DFT results

## TaNb7As3P5 (C2), neutral V_As center (next to 6 Nb), 32-atom cell
HSE06 results
theoretical E_gap (HOMO-LUMO): 0.000 eV

## AgAlGeO4 (I-4), Pb_Al center, 1 in 5
DD-r2SCANH results
theoretical E_gap (HOMO-LUMO): 2.472 eV
net spin magnetization integrated over the cell: 1 μB
highest spin moment of any atom: 0.201 μB

## In6AlPAs6 (Imm2), neutral In_As center (site 1 of 3), 28-atom cell
HSE06 results
theoretical E_gap (HOMO-LUMO): 0.000 eV

## CuC2N3 (Cmcm), Ge_C center, 1 in 12
r2SCAN+D3(BJ) results
theoretical E_gap (HOMO-LUMO): 0.442 eV

## La2FeAlO6 (I4/m), neutral La vacancy, 40-atom cell
rev-vdW-DF2+U results
remark: not the ground state
theoretical E_gap (HOMO-LUMO): 0.000 eV

## TaNb3N4 (Amm2), Bi substituting for Nb (site 2 of 3), 1 in 9
HSE06 results
theoretical E_gap (HOMO-LUMO): 0.128 eV

## Mn2CoAl (F-43m), Pd substituting for Al, 1 in 8
r2SCAN+rVV10 results
remark: doubtful: the moment doesn't fit the electron count, so bands are partly filled on this k-mesh
theoretical E_gap (HOMO-LUMO): 0.000 eV

## YTlSSe (P6_3mc), P_S center, 1 in 8
LC-ωPBE results
theoretical E_gap (HOMO-LUMO): 4.456 eV

## rhombohedral LaGaO3 (R-3c), Nd substituting for La, 25% Nd
DD-RSH-CAM results
theoretical E_gap (HOMO-LUMO): 6.859 eV
net spin magnetization integrated over the cell: 3 μB
highest spin moment of any atom: 2.924 μB

## In7P2As4Sb (Cm), Si substituting for In (site 7 of 7), 1 in 21
r²SCAN results
theoretical E_gap (HOMO-LUMO): 0.000 eV

## Cd2HgSe3 (I-4m2), As substituting for Se (next to 4 Cd), 1 in 15
vdW-DF-cx results
theoretical E_gap (HOMO-LUMO): 0.000 eV

## ordered Ge0.375Si0.625 (I-42m), N_Ge center (site 1 of 2), 1 in 12
HSE06 results
theoretical E_gap (HOMO-LUMO): 0.000 eV

## ordered HgS0.125Te0.875 (Fmm2), vanadium atom occupying a mercury lattice site (site 2 of 4), 1 in 16
r2SCAN+rVV10 results
remark: doubtful: the moment doesn't fit the electron count, so bands are partly filled on this k-mesh
theoretical E_gap (HOMO-LUMO): 0.000 eV

## calcium vanadium oxide (CaV2O6) (C2/m), Ta_Ca center, 16.7% Ta
DD-r2SCANH results
theoretical E_gap (HOMO-LUMO): 2.840 eV
net spin magnetization integrated over the cell: 3 μB
highest spin moment of any atom: 0.780 μB

## In8As7Sb (P-4m2), neutral Sb-on-As antisite (site 3 of 3), 32-atom cell
PBEsol results
theoretical E_gap (HOMO-LUMO): 0.000 eV

## Ti3InN (R-3m), B substituting for N, 1 in 7
r2SCAN+rVV10 results
theoretical E_gap (HOMO-LUMO): 0.000 eV

## ordered NbGa1.5Al1.5 (P-4m2), Zr_Nb center, 1 in 8
r²SCAN results
theoretical E_gap (HOMO-LUMO): 0.000 eV

## thallium bismuth chloride (TlBi2Cl7) (P-1), neutral V_Cl center (site 2 of 7), 40-atom cell
DD-r2SCANH results
theoretical E_gap (HOMO-LUMO): 2.689 eV
net spin magnetization integrated over the cell: 1 μB
highest spin moment of any atom: 0.390 μB

## hexagonal WSi2, Bi_Si center, 1 in 18
HSE06 results
theoretical E_gap (HOMO-LUMO): 0.000 eV

## ordered Ge0.25Si0.75 (Cmcm), under +2.4% of biaxial strain in the (010) plane
vdW-DF-cx results
theoretical E_gap (HOMO-LUMO): 0.151 eV

## ordered Ga0.375Al0.625As (Pm), neutral V_As center (site 8 of 8), 32-atom cell
LDA results
theoretical E_gap (HOMO-LUMO): 0.000 eV

## Ga8N7P (Cm), neutral Ga vacancy (site 3 of 6), 32-atom cell
MS1 results
theoretical E_gap (HOMO-LUMO): 0.000 eV

## Sn8Ge2S9Se (P1), neutral V_Sn center (site 5 of 8), 40-atom cell
LDA results
theoretical E_gap (HOMO-LUMO): 0.000 eV

## SiSSe (C2/m), As_S center, 25% As
r2SCAN+rVV10 results
theoretical E_gap (HOMO-LUMO): 0.912 eV